Simulation summary

With GGA-PBEsol, we obtain for Ga$_4$Si$_3$P$_3$N$_{13}$ (P-43n) a modulus of elasticity in shear of 102 GPa and a Young's modulus E of 258 GPa.